First-principles data

crystal & space group & system & theory & surface energy [J/m2] \\
\hline
Fe3Rh4Zn & R-3m & (11-20) surface, ending in Fe3Rh4Zn over Fe3Rh4Zn & r²SCAN & 2.2 \\
rhombohedral MgIr3Si7 (magnesium iridium silicide) & R-3c, rhombohedral & (0001) facet, outermost layer half a plane of Mg, subsurface 3 Si & r²SCAN & 1.6 \\